IrPt<sub>2</sub>Ni (space group Pmmm) | PET-OMat-S (machine-learned potential) | lowest zone-center optical phonon frequency (negative if imaginary) 89.46 1/cm
In<sub>3</sub>Ga<sub>3</sub>SSe<sub>5</sub> (space group Cm), +1.5% (001) biaxial strain | SevenNet-0+D3(BJ) (machine-learned potential) | elastic strain energy 1.937 meV atom⁻¹ | direction-averaged in-plane stress σ<sub>ip</sub> (positive for tension) 0.743 GPa
tantalum disilicide (space group Cmcm) | r²SCAN+D3(BJ) | enthalpy of formation -0.30 eV/atom; vs experiment: TaSi2 (P6222): formation enthalpy -116 kJ/mol (298.15 K)
Na3InI2Cl4 (space group P-1) | PBEsol | calculated band gap 2.03 eV
CdSb<sub>2</sub> (space group I4<sub>1</sub>22) | r2SCAN | lattice constant a 8.716 Å | unit cell dimension c 5.074 Å | theoretical density 6.133 g/cm³ | mean nearest-neighbor separation 2.862 Å
Hf<sub>6</sub>Al<sub>3</sub>CN<sub>2</sub> (space group C2/m) | r²SCAN+D3(BJ) | N(E) within ~0.4 eV of E<sub>F</sub> 0.286 states/eV per atom
SrLi<sub>2</sub>GeS<sub>2</sub>Se<sub>2</sub> (space group C2), +2% (001) biaxial strain | PBEsol | calculated lowest direct bandgap 1.442 eV
CdHg<sub>2</sub>Zn<sub>2</sub>Se<sub>5</sub> (space group R3m), fixed CdHg<sub>2</sub>Zn<sub>2</sub>S<sub>5</sub> cell | B1WC | calculated band gap 0.87 eV